r2SCAN+rVV10 predicts that a Ge dangling bond back-bonded to three Ge atoms near the HfO2/Ge(001) interface (0.7 Å into the Ge from interface 2, the lower (001) face of Ge against HfO2, total charge 0, reaction: Ge• + HF → Ge-F + H) (remark: one path at one site in one model; the released atom ends up bonded, not free; not checked against measurements) has an initial-state energy relative to the isolated neutral dangling bond and gas-phase HF of -0.96 eV and an E_TS relative to neutral DB + HF(g) of -0.90 eV.
LC-ωPBE gives a threefold-coordinated Si atom with one dangling bond and three C neighbours, near the interface between SiO2 and 4H-SiC(1-100) (0.2 Å into the 4H-SiC from interface 1, total charge 0, reaction: Si• + HF → Si-F + H) (remark: one path at one site in one model; the released atom ends up bonded, not free; not checked against measurements) an initial-state energy relative to the isolated neutral dangling bond and gas-phase HF of -0.25 eV.
RPBE predicts that a Si dangling bond (backed by two Si and one Ge, a model of the Pb1 centre) near the interface of SiO2 on Si0.5Ge0.5(001) with the in-plane lattice parameter of the Si0.5Ge0.5 fixed to that of Si (1.0 Å into the Si0.5Ge0.5 from interface 1, total charge 0, reaction: Si• + HF → Si-F + H) (remark: one path at one site in one model; the released atom ends up bonded, not free; not checked against measurements) has an initial-state energy relative to the isolated neutral dangling bond and gas-phase HF of 0.12 eV and an E_FS − E(DB⁰) − E(HF, gas) of 0.47 eV.
r2SCAN meta-GGA predicts that a Ge dangling bond with two Ge and one Si back-bond near the SiO2/Si0.25Ge0.75(001) interface, the Si0.25Ge0.75 relaxed (0.5 Å into the Si0.25Ge0.75 from interface 2, total charge 0, reaction: Ge• + HF → Ge-F + H) (remark: one path at one site in one model; the released atom ends up bonded, not free; not checked against measurements) has an initial-state energy relative to the isolated neutral dangling bond and gas-phase HF of -0.15 eV, an E_TS relative to neutral DB + HF(g) of 1.06 eV and an E_FS − E(DB⁰) − E(HF, gas) of -0.33 eV.